compound & symmetry & method & bulk modulus K [GPa] \\
\hline
Ga$_3$Sb$_3$Ti$_{10}$ & No. 42 & r2SCAN & 126 \\